| Crystal | Symmetry | Case | Functional | Remark | Substitution energy [eV] |
|---|---|---|---|---|---|
| monoclinic SnGe₉Si₂ | No. 8 | Ge-site Ga (Ga(Ge)) (site 4 of 9), 1 in 27 | revTPSS | doubtful: it includes the strain energy of another functional's geometry | 0.1 |